First-principles data

anatase (titanium(IV) oxide), (110) facet, 6.7 Å thick by DFT-PBEsol -> electron affinity 4.3 eV; vs measured: TiO2 (anatase, I41/amd): electron affinity 4.1 eV (conduction band minimum relative to vacuum)
Ge2Sb4SeTe7 (space group #8), nanosheet, 1L by r²SCAN+rVV10 (remark: doubtful) -> electron affinity 4.8 eV